Calculated properties

Formula	Space group	Case	Method	net spin moment [μ_B/atom]
Al6FeGa2	P-62m, #189	FM configuration	PBEsol+SOC	0.03